DFT results

r2SCAN+SOC predicts that a neutral Pt vacancy (next to 6 Pt, 1 Sc and 7 Y) in Y5ScPt6 (space group C2/m) (24-atom cell) has a density of states N(E) averaged over approximately EF ± 0.4 eV of 0.546 states/eV per atom.

GGA-PBEsol predicts that Ti-site In in TiS (titanium monosulphide) (space group P63/mmc) (1 out of 18) has a density of states N(E) averaged over approximately EF ± 0.4 eV of 0.577 states/eV per atom.

BEEF-vdW gives Y3NiZn2Al3 (space group P-62m) a density of states N(E) averaged over approximately EF ± 0.4 eV of 0.660 states/eV per atom.

mBEEF predicts that Cu2Sn (space group P4/nmm) (remark: doubtful) has a density of states N(E) averaged over approximately EF ± 0.4 eV of 0.305 states/eV per atom.